Simulation summary

r2SCAN gives tetragonal Rh2Pd2SbAs (P4mm, no. 99) (+2% uniaxial deformation along [110]) a density of states within about 0.2 eV of the Fermi level of 0.151 states/eV per atom, an energy relative to the unstrained cell of 3.339 meV/atom and a uniaxial stress, positive in tension of 3.128 GPa.